Calculated properties

Task: estimate the PET-OMat-S (machine-learned potential) result for intermetallic Mn<sub>3</sub>Co<sub>3</sub>Pt<sub>2</sub>Ni<sub>2</sub> (space group P4mm).
Answer: E<sub>form</sub> -0.1 eV atom⁻¹

Q: What does SevenNet-0 (machine-learned potential) give for Y<sub>2</sub>Co<sub>5</sub>P<sub>2</sub> (yttrium cobalt phosphide) (space group P4/mmm) ((001) biaxial strain, ε = +3%)?
A: The volume is 14 Å3/atom.

Q: What does MACE-MPA-0 (machine-learned potential) give for MoRuSi (space group P-6m2) (on the lattice of MoRuGe)?
A: The compression modulus is 208 GPa.

Task: estimate the PET-OMAD-S (machine-learned potential) result for C4 Ge4 Nb1 Si6 Sn1 (space group Amm2).
Answer: E<sub>form</sub> 0.3 eV atom⁻¹

Task: estimate the PET-OMat-S (machine-learned potential) result for LaCoNb2O7Br (space group P4/mmm).
Answer: compression modulus 132 GPa

Q: What does EAM (force field) give for intermetallic Ti<sub>4</sub>PtAl<sub>5</sub> (space group P4/mmm) (remark: doubtful: it relaxed to a cell whose proportions differ from the given one's by over 8%)?
A: The elastic stiffness coefficient c<sub>44</sub> is 31.83 GPa, the VRH Poisson's ratio is 0.354, the isotropic aggregate V<sub>P</sub> is 4.894 km/s, the speed of sound (shear waves, polycrystal) is 2.328 km/s and the Debye temperature (elastic) is 304.0 K.

Task: estimate the PBEsol result for PtAuAs<sub>2</sub> (platinum gold arsenide) (space group P-3m1).
Answer: average DOS within approximately ±0.2 eV of the Fermi level 0.460 states/eV per atom and average v<sub>F</sub> 5.977 10⁵ m/s

Task: estimate the PET-OMat-S (machine-learned potential) result for CaFeRhP2 (space group F222) (F222 order).
Answer: polycrystalline shear modulus in the Voigt-Reuss-Hill approximation 58.50 GPa, VRH Young's modulus 137.2 GPa, Γ-point frequency of the computational cell's topmost phonon branch 398.8 1/cm, ΔE vs. I-4m2 order -27.45 meV per atom, VRH Poisson's ratio 0.172 and isotropic aggregate V<sub>P</sub> 5.126 km/s

Q: What does LDA give for HfTiAl (space group P63/mmc)?
A: The E<sub>form</sub> is -0.2 eV atom⁻¹.

Task: estimate the WC+SOC result for platinum (space group Im-3m).
Answer: average DOS within approximately ±0.2 eV of the Fermi level 1.027 states/eV per atom and average v<sub>F</sub> 5.752 10⁵ m/s

Task: estimate the PBEsol result for AlPd<sub>6</sub>Te (aluminum palladium telluride) (space group P4/mmm) (in the ScPd<sub>6</sub>Te lattice).
Answer: average DOS within approximately ±0.2 eV of the Fermi level 0.624 states/eV per atom, polycrystalline shear modulus in the Voigt-Reuss-Hill approximation 43.81 GPa, VRH Young's modulus 119.5 GPa, elastic stiffness coefficient c<sub>11</sub> 192.7 GPa, elastic stiffness coefficient c<sub>12</sub> 124.7 GPa and elastic stiffness coefficient c<sub>13</sub> 123.4 GPa

Q: What does r2SCAN+SOC give for intermetallic Y<sub>2</sub>Pd<sub>6</sub>In (space group P-3m1) (remark: doubtful)?
A: The average DOS within approximately ±0.2 eV of the Fermi level is 0.373 states/eV per atom.

Q: What does PBEsol+DMFT give for Ba2TcS4 (space group #139)?
A: The max. long-lived d moment (PM state) is 0.873 Bohr magnetons, the max. d-shell μ<sub>inst</sub> is 1.960 Bohr magnetons and the quasiparticle mass renormalization is 1.680.

Task: estimate the PET-MAD-S 1.6 (machine-learned potential) result for NaSrRhF6 (space group P312, no. 149) ((0001)-plane biaxial strain: +0.8%).
Answer: volume 15 Å3/atom

Q: What does LAK give for B2 In5 N8 Sc1 (space group P3m1)?
A: The harmonic mean of the directional hole effective masses is 0.410 m_0.

Task: estimate the PBEsol result for intermetallic Mo<sub>5</sub>Cu (space group C2/m).
Answer: average DOS within approximately ±0.2 eV of the Fermi level 0.776 states/eV per atom